Computed values

WPb2 in P6222, (0001) surface, 12.7 Å film | DFT (PBE) | work function: 4.1 eV
ordered Cs0.5Rb0.5Sb2S4 in P1, #1 | DFT (PBE) | mean electron mass: 0.80 m_e
LiSiNO in Pca21, (100) surface, 13.1 Å film | DFT (r2SCAN) | electron affinity: 2.0 eV
YNbO4 in P2/c, #13, (001) surface, film 5.3 angstroms in thickness | DFT (PBE) (remark: doubtful: it includes the strain energy of another functional's geometry) | surface energy: 0.8 J/m2